We ran r²SCAN on CaFeNiSi$_2$ (space group I$\bar{4}$m2, no. 119) (ε$_{biax}$ = -3% in the (001) plane, all other strains zero) and found that its mean distance to the nearest neighbour is 2.378 Å, its shortest distance from Si to its first shell of neighbours is 2.234 Å and its longest distance from Si to its first shell of neighbours is 2.559 Å.
When W$_2$Co$_2$NiRh (space group C2, no. 5) (ε$_{biax}$ = +1.6% in the (001) plane, all other strains zero) is calculated with r²SCAN, the mean distance to the nearest neighbour is 2.593 Å, the shortest distance from Co to its first shell of neighbours is 2.573 Å and the longest distance from Co to its first shell of neighbours is 2.781 Å.
When TiSn$_3$S$_6$Se$_2$ (space group C2, no. 5) (ε$_{biax}$ = +1.6% in the (100) plane, all other strains zero) is calculated with r²SCAN, the mean distance to the nearest neighbour is 2.529 Å, the shortest distance from S to its first shell of neighbours is 2.398 Å and the longest distance from S to its first shell of neighbours is 2.649 Å.
When Ba$_2$Ir$_3$O$_8$ (space group C2/m, no. 12) (ε$_{biax}$ = +2.4% in the (001) plane, all other strains zero) is calculated with r²SCAN, the mean distance to the nearest neighbour is 2.116 Å, the shortest distance from Ir to its first shell of neighbours is 2.008 Å and the longest distance from Ir to its first shell of neighbours is 2.123 Å.
When Pb$_5$Ge$_4$Si$_7$ (space group Pm, no. 6) (+3.6% shear deformation between [010] and [001]) is calculated with r²SCAN, the mean distance to the nearest neighbour is 2.503 Å, the shortest distance from Pb to its first shell of neighbours is 2.592 Å and the longest distance from Pb to its first shell of neighbours is 3.517 Å.
When L12 TiRh$_3$ (+1.8% shear deformation between [110] and [001]) is calculated with r²SCAN, the mean distance to the nearest neighbour is 2.688 Å, the shortest distance from Rh to its first shell of neighbours is 2.688 Å and the longest distance from Rh to its first shell of neighbours is 2.722 Å.
We ran r²SCAN on TiMo$_3$Si$_8$ (space group Pm, no. 6) (constrained to the TiMo$_3$Ge$_8$ lattice) and found that its mean distance to the nearest neighbour is 2.582 Å and its mean distance from the Si site to its first shell of neighbours is 2.694 Å.
We ran GGA-PBEsol on CoCrRhSe4 (space group Cm) (spins 120° spiral) and found that its mean distance to the nearest neighbour is 2.398 Å.